Calculated properties

- AgPb2As3 in Cc: TASK density of states within about 0.4 eV of the Fermi energy 0.183 states/eV per atom